Simulation summary

crystal; space group; system; functional; remark; mean electron mass [m_e]
GaSc3N4; P-43m; -; GGA-PBEsol; -; 0.36
ordered W0.5Mo0.5S1.5Te0.5; P3m1; -; LDA; -; 0.56
Cs2LiLuCl6; R-3m; -; LDA; -; 1.13
rutile MnF2; P42/mnm; on the lattice of FeF2; GGA-PBE; -; 0.60
Ba2SrZr3O9; Cmmm; -; GGA-PBE; -; 0.48
indium(II) selenide; -; ultrathin sheet, uniaxial strain εyy = +2.4%, y in-plane and ⊥ shortest lattice vector; GGA-PBE; -; 0.18
calcite-type nitrate of soda; -; -; LDA; -; 2.27
ordered Mg0.375Zn0.625S0.5Se0.5; Pm; +0.75% [010] uniaxial strain; GGA-PBEsol; -; 0.16
ordered GaTe0.5Se0.25S0.25; P3m1; -; PBE+D3(BJ); doubtful: the gap is so narrow that the bands may be inverted; 0.11
Na2Cd3Te4; P-43m; -; optB88-vdW; -; 0.09
ordered In0.6Al0.4As0.6P0.4; R3m; -; r²SCAN; -; 0.09
ordered Sc0.5Ga0.5N; P3m1; fixed InGaN2 cell; GGA-PBEsol; -; 0.21
caesium hexafluoroantimonate; R-3; -; RPBE; -; 1.24
SnSi4Ge5; I-4; +2% uniaxial strain along [100], other dimensions held; r²SCAN; doubtful; 0.27
PbCdSSe; R3m; -; GGA-PBEsol; -; 0.47
ordered Cd0.625Hg0.375Te; Cm; -; PBE+D3; doubtful: the gap is so narrow that the bands may be inverted; 0.02
LiI; Fm-3m; -; r²SCAN; doubtful; 0.56
ordered InSe0.75S0.25; R3m; -2.4% biaxial strain in (0001), no Poisson relaxation; r2SCAN+D3(BJ); -; 0.12
rubidium hexafluoroantimonate; R-3; -; AM05; -; 1.04
ordered MoSe1.5Te0.5; P3m1; +1% [11-20] uniaxial strain; PBE+D3(BJ); doubtful; 0.54
ordered Ge0.75Si0.25O2; R-3; +1.6% axial strain along [1-100] at fixed cross-section; GGA-PBEsol; -; 0.19
InGa2Al3P6; P31m; -; PBE+D3; -; 0.31
Al2CS; R3m; -; GGA-PBE; -; 0.33
Cs2Pb2Cl3Br3; Pmmm; -; GGA-PBEsol; -; 0.19
Pb3Ti2SnO9; Cm; +1.5% shear strain between [001] and [010]; r²SCAN; -; 1.48
ordered W0.5Mo0.5Te2; P-6m2; (0001) in-plane biaxial strain of -2.25%; GGA-PBE; -; 0.40
K3InCl6; Fm-3m; at 1.5 GPa; LDA; -; 0.43
ordered PbZr0.5Ti0.5O3; Pmm2; -; GGA-PBE; doubtful; 1.17
Cd6S3SeTe2; P3m1; (0001) in-plane biaxial strain of +4.5%; GGA-PBE; doubtful: the gap is so narrow that the bands may be inverted; 0.06
ordered InSe0.5S0.5; P-6m2; -; r2SCAN+D4; -; 0.14
h-BN; P63/mmc; +3% biaxial strain in the (0001) plane, other dimensions held; r²SCAN; -; 0.53
Pb4Zr2Sb2O13; Imm2; P = 6 GPa; GLLB-SC; -; 0.38